When ZnAlAsSe (R3m) is calculated with r²SCAN, the volumetric mass density is 4.49 g cm⁻³, the E_compound − E_competing phases is 1 meV/atom and the cohesive energy per atom is 3.35 eV per atom.

We ran r2SCAN+U on Zn7Ni8FeO16 (R-3m) and found that its volumetric mass density is 6.79 g cm⁻³ and its E_compound − E_competing phases is 65 meV/atom.

When weberite-type Y₃TaO₇ (C222₁) (ISPIN = 1) is calculated with r²SCAN, the volumetric mass density is 6.35 g cm⁻³ and the cohesive energy per atom is 7.37 eV per atom.

When Ca7 O38 Si1 Ta12 (R3) is calculated with r²SCAN, the volumetric mass density is 6.39 g cm⁻³, the E_compound − E_competing phases is 180 meV/atom and the cohesive energy per atom is 6.93 eV per atom.

When Ba2 Bi1 (I4/mmm) is calculated with PBEsol, the volumetric mass density is 6.23 g cm⁻³, the E_compound − E_competing phases is 16 meV/atom and the total density of states (TDOS) at EF is 0.71 per eV per atom.

When Mo7 Os1 Se16 (Cm) is calculated with optB88-vdW, the volumetric mass density is 6.96 g cm⁻³ and the E_compound − E_competing phases is 52 meV/atom.

We ran r²SCAN on Ni1 O4 Ta1 (I4₁md) and found that its volumetric mass density is 7.93 g cm⁻³, its E_compound − E_competing phases is 55 meV/atom and its cohesive energy per atom is 6.19 eV per atom.

When As2 Cu5 O10 (P1̄) is calculated with r2SCAN+U+rVV10, the volumetric mass density is 5.42 g cm⁻³ and the E_compound − E_competing phases is 12 meV/atom.

We ran r²SCAN on B1 N1 Ti2 (Cmcm) and found that its volumetric mass density is 4.96 g cm⁻³, its E_compound − E_competing phases is 19 meV/atom, its cohesive energy per atom is 6.52 eV per atom and its total density of states (TDOS) at EF is 0.34 per eV per atom.

When Al72 N23 O72 P1 (P3m1) is calculated with r²SCAN, the volumetric mass density is 3.73 g cm⁻³, the E_compound − E_competing phases is 82 meV/atom and the cohesive energy per atom is 6.17 eV per atom.

When B1 Se1 W1 (R3̄m) is calculated with r2SCAN+rVV10, the volumetric mass density is 10.56 g cm⁻³, the E_compound − E_competing phases is 168 meV/atom, the cohesive energy per atom is 6.12 eV per atom and the total density of states (TDOS) at EF is 0.29 per eV per atom.

When Cu2HgSiTe3Se (Cm) is calculated with r²SCAN, the volumetric mass density is 6.38 g cm⁻³, the E_compound − E_competing phases is 26 meV/atom and the cohesive energy per atom is 2.97 eV per atom.

When HfCl (Fm-3m) is calculated with r²SCAN, the volumetric mass density is 10.06 g cm⁻³, the cohesive energy per atom is 3.69 eV per atom and the total density of states (TDOS) at EF is 0.754 per eV per atom.

Measurements on Mg2GeO4 (Fd-3m) find a density of 4.389 g/cm³ (spinel, single crystal, 298 K). When Mg2GeO4 (Fd-3m) is calculated with r2SCAN+U, the volumetric mass density is 4.39 g cm⁻³ and the E_compound − E_competing phases is -18 meV/atom.

As measured, ScVO4 (I41/amd) has a density of 3600 kg/m³. We ran r²SCAN on ScVO4 (P2/c) and found that its volumetric mass density is 4.34 g cm⁻³, its E_compound − E_competing phases is 57 meV/atom and its cohesive energy per atom is 6.43 eV per atom.

We ran r²SCAN on Ca4ZrTi3Ge4O20 (P-1) and found that its volumetric mass density is 4.23 g cm⁻³, its E_compound − E_competing phases is 5 meV/atom and its cohesive energy per atom is 6.03 eV per atom.

We ran r²SCAN on Ti2Si3 (Pmmn) and found that its volumetric mass density is 4.14 g cm⁻³, its E_compound − E_competing phases is 7 meV/atom, its cohesive energy per atom is 5.31 eV per atom and its total density of states (TDOS) at EF is 0.37 per eV per atom.

We ran r²SCAN on C1 Nb3 Zr1 (Pnma) and found that its volumetric mass density is 7.84 g cm⁻³, its E_compound − E_competing phases is 264 meV/atom, its cohesive energy per atom is 6.67 eV per atom and its total density of states (TDOS) at EF is 0.61 per eV per atom.

When HfGeTe4 (Cmc21) is measured, the density is 7.35 g/cm³ (orthorhombic, 113 K, X-ray density). We ran vdW-DF3-opt2 on HfGeTe4 (Cmc21) and found that its volumetric mass density is 7.24 g cm⁻³ and its E_compound − E_competing phases is -3 meV/atom.

We ran r²SCAN on Co3 P2 Sc1 (C2/m) and found that its volumetric mass density is 6.52 g cm⁻³, its E_compound − E_competing phases is 22 meV/atom, its cohesive energy per atom is 5.02 eV per atom and its total density of states (TDOS) at EF is 0.34 per eV per atom.

When Dy2Au3Ga5 (Cmc21) is calculated with r²SCAN, the volumetric mass density is 11.11 g cm⁻³, the E_compound − E_competing phases is -10 meV/atom and the total density of states (TDOS) at EF is 0.29 per eV per atom.

We ran r²SCAN on NbPd6Ag (P4/mmm) and found that its volumetric mass density is 11.33 g cm⁻³, its E_compound − E_competing phases is -6 meV/atom, its cohesive energy per atom is 4.54 eV per atom and its total density of states (TDOS) at EF is 0.62 per eV per atom.

We ran r²SCAN on Mo3 Nb4 Ti1 (Pmmm) and found that its volumetric mass density is 8.72 g cm⁻³, its E_compound − E_competing phases is 22 meV/atom, its cohesive energy per atom is 6.00 eV per atom and its total density of states (TDOS) at EF is 0.94 per eV per atom.

When Ge2P2S6 (Pc) is calculated with r2SCAN+rVV10, the volumetric mass density is 2.91 g cm⁻³, the E_compound − E_competing phases is 19 meV/atom and the cohesive energy per atom is 3.66 eV per atom.